First-principles data

| crystal | symmetry | method | result |
|---|---|---|---|
| (001)-oriented orthorhombic Ti3ZnB4 surface | Pmmm | RPBE | adsorption energy of CO by RPBE -3.153 eV |
| (111)-oriented cubic ZrB12 surface | Fm-3m | r2SCAN+rVV10 | surface energy 3.26 J/m² |
| monoclinic Ba2GeAs2 | P21/c | r2SCAN meta-GGA | bulk modulus 36 GPa |
| hexagonal ZrTe | P-6m2 | r2SCAN+rVV10 | net moment 0.00 μB per atom |